Calculated properties

## 2H-tungsten(IV) sulfide (space group P6$_3$/mmc), phosphorus interstitial ($\mathrm{P_{i}}$)
DD-RSH-CAM results
remark: a lower state may be missing; this method missed its lab check on levels
zero-phonon energy for electron capture at a centre of charge 0: 1.42 eV
relaxation energy for electron capture in charge state 0: 0.08 eV
average phonon energy ⟨ħω⟩ for electron trapping at a defect of charge 0: 37 meV
lower-bound estimate of the Huang–Rhys parameter S for electron trapping in charge state 0: 2.0
classical electron capture barrier for charge state 0: 5.99 eV
luminescence band maximum for radiative capture of an electron by the defect with charge 0: 1.34 eV

## zincblende boron monophosphide (space group F$\bar{4}$3m), antimony incorporated on the boron sublattice ($\mathrm{Sb_{B}}$)
r2SCAN with HSE06 band edges results
remark: an unsure finite-size correction
zero-phonon energy for hole capture at a centre of charge +1: 1.09 eV
relaxation energy for hole capture in charge state +1: 0.08 eV
FWHM at room temperature of the luminescence from hole capture by a centre of charge +1: 0.15 eV

## α-Si3N4 (space group P31c), As on Si's site, on the 6c site with 4 N neighbours at a mean 1.74 Å
r2SCAN with HSE06 band edges results
remark: this method missed its lab check on levels
zero-phonon energy for electron capture at a centre of charge 0: 3.15 eV
relaxation energy for electron capture in charge state 0: 2.04 eV
average phonon energy ⟨ħω⟩ for electron trapping at a defect of charge 0: 62 meV
classical electron capture barrier for charge state 0: 0.15 eV
PL FWHM (300 K, electron capture, initial charge 0): 0.92 eV

## ZnInGaO4 (space group R3m), vanadium (V, which isn't a vacancy) on In's site
HSE06 results
remark: this method missed its lab check on levels
zero-phonon energy for hole capture at a centre of charge 0: 1.92 eV
relaxation energy for hole capture in charge state 0: 0.97 eV
mean energy of the phonons coupled to hole capture by a centre of charge 0: 65 meV
lower bound on the Huang–Rhys factor S for hole capture in charge state 0: 14.9
crossing-point barrier for nonradiative multiphonon hole capture by the center in charge state 0: 0.24 eV
PL band maximum ħω_max for radiative capture of a VBM hole in charge state 0: 0.95 eV

## wurtzite aluminium nitride, carbon incorporated on the nitrogen sublattice ($\mathrm{C_{N}}$)
DD-RSH-CAM results
remark: this method missed its lab check on levels
zero-phonon energy for electron capture at a centre of charge 0: 4.10 eV
relaxation energy for electron capture in charge state 0: 0.83 eV
average phonon energy ⟨ħω⟩ for electron trapping at a defect of charge 0: 81 meV
lower-bound estimate of the Huang–Rhys parameter S for electron trapping in charge state 0: 10.2
classical electron capture barrier for charge state 0: 3.20 eV
luminescence band maximum for radiative capture of an electron by the defect with charge 0: 3.27 eV

## B-Nb2O5 (space group C2/c), interstitial Mo
r2SCAN with HSE06 band edges results
remark: a lower state may be missing; the guest may have taken a host atom's site; an unsure finite-size correction
zero-phonon energy for hole capture at a centre of charge +5: 2.29 eV
relaxation energy for hole capture in charge state +5: 1.29 eV
FWHM at room temperature of the luminescence from hole capture by a centre of charge +5: 0.74 eV

## 2H-tungsten(IV) selenide, gallium incorporated on the tungsten sublattice ($\mathrm{Ga_{W}}$)
r2SCAN+rVV10 with HSE06 band edges results
remark: this method missed its lab check on levels
zero-phonon energy for electron capture at a centre of charge 0: 0.92 eV
relaxation energy for electron capture in charge state 0: 0.08 eV
PL FWHM (300 K, electron capture, initial charge 0): 0.15 eV

## 3C-SiC (space group F-43m), Au on Si's site
HSE06 results
zero-phonon energy for hole capture at a centre of charge -1: 1.64 eV
relaxation energy for hole capture in charge state -1: 0.25 eV
mean energy of the phonons coupled to hole capture by a centre of charge -1: 81 meV
lower bound on the Huang–Rhys factor S for hole capture in charge state -1: 3.0
crossing-point barrier for nonradiative multiphonon hole capture by the center in charge state -1: 1.97 eV
PL band maximum ħω_max for radiative capture of a VBM hole in charge state -1: 1.39 eV

## HfZrO4 (space group Cmmm), In on Hf's site
HSE06 results
remark: a lower state may be missing; a charge may not be stable; not checked against measurements
zero-phonon energy for electron capture at a centre of charge 0: 4.90 eV
relaxation energy for electron capture in charge state 0: 1.51 eV
average phonon energy ⟨ħω⟩ for electron trapping at a defect of charge 0: 49 meV
lower-bound estimate of the Huang–Rhys parameter S for electron trapping in charge state 0: 30.8
classical electron capture barrier for charge state 0: 1.90 eV
luminescence band maximum for radiative capture of an electron by the defect with charge 0: 3.39 eV

## monoclinic zirconium(IV) oxide, barium incorporated on the zirconium sublattice ($\mathrm{Ba_{Zr}}$)
DD-RSH-CAM results
zero-phonon energy for electron capture at a centre of charge -1: 4.00 eV
relaxation energy for electron capture in charge state -1: 1.56 eV
average phonon energy ⟨ħω⟩ for electron trapping at a defect of charge -1: 68 meV
lower-bound estimate of the Huang–Rhys parameter S for electron trapping in charge state -1: 22.9
classical electron capture barrier for charge state -1: 0.95 eV
luminescence band maximum for radiative capture of an electron by the defect with charge -1: 2.44 eV

## fluorite calcium difluoride, arsenic incorporated on the fluorine sublattice ($\mathrm{As_{F}}$)
r2SCAN with HSE06 band edges results
zero-phonon energy for hole capture at a centre of charge +1: 5.07 eV
relaxation energy for hole capture in charge state +1: 2.65 eV
mean energy of the phonons coupled to hole capture by a centre of charge +1: 36 meV
crossing-point barrier for nonradiative multiphonon hole capture by the center in charge state +1: 0.55 eV
FWHM at room temperature of the luminescence from hole capture by a centre of charge +1: 0.94 eV

## InAl$_7$N$_8$ (space group Cm), silver incorporated on the indium sublattice ($\mathrm{Ag_{In}}$), ordered alloy
r2SCAN with HSE06 band edges + a polaron self-interaction correction results
zero-phonon energy for electron capture at a centre of charge -1: 1.72 eV
relaxation energy for electron capture in charge state -1: 0.52 eV
average phonon energy ⟨ħω⟩ for electron trapping at a defect of charge -1: 82 meV
lower-bound estimate of the Huang–Rhys parameter S for electron trapping in charge state -1: 6.3
classical electron capture barrier for charge state -1: 0.69 eV
PL FWHM (300 K, electron capture, initial charge -1): 0.51 eV

## tetragonal lead(II) titanate (space group P4mm), arsenic incorporated on the lead sublattice ($\mathrm{As_{Pb}}$)
r2SCAN with HSE06 band edges results
remark: this method missed its lab check on levels
zero-phonon energy for hole capture at a centre of charge 0: 2.86 eV
relaxation energy for hole capture in charge state 0: 0.64 eV
mean energy of the phonons coupled to hole capture by a centre of charge 0: 74 meV
lower bound on the Huang–Rhys factor S for hole capture in charge state 0: 8.7
crossing-point barrier for nonradiative multiphonon hole capture by the center in charge state 0: 1.94 eV
FWHM at room temperature of the luminescence from hole capture by a centre of charge 0: 0.54 eV

## cubic gallium monoarsenide, nickel incorporated on the gallium sublattice ($\mathrm{Ni_{Ga}}$)
r2SCAN with HSE06 band edges results
remark: this method missed its lab check on levels
zero-phonon energy for electron capture at a centre of charge 0: 0.91 eV
relaxation energy for electron capture in charge state 0: 0.19 eV
average phonon energy ⟨ħω⟩ for electron trapping at a defect of charge 0: 21 meV
lower-bound estimate of the Huang–Rhys parameter S for electron trapping in charge state 0: 8.8
classical electron capture barrier for charge state 0: 0.70 eV
PL FWHM (300 K, electron capture, initial charge 0): 0.24 eV

## diamond cubic Si (space group Fd-3m), Ce on Si's site
DD-RSH-CAM results
remark: not converged with the cell's size; a charge may not be stable; not checked against measurements
zero-phonon energy for hole capture at a centre of charge 0: 0.58 eV

## zincblende GeSi, bromine incorporated on the germanium sublattice ($\mathrm{Br_{Ge}}$)
HSE06 results
remark: a lower state may be missing
zero-phonon energy for hole capture at a centre of charge 0: 0.73 eV
relaxation energy for hole capture in charge state 0: 0.21 eV
mean energy of the phonons coupled to hole capture by a centre of charge 0: 20 meV
lower bound on the Huang–Rhys factor S for hole capture in charge state 0: 10.9
crossing-point barrier for nonradiative multiphonon hole capture by the center in charge state 0: 0.31 eV
PL band maximum ħω_max for radiative capture of a VBM hole in charge state 0: 0.52 eV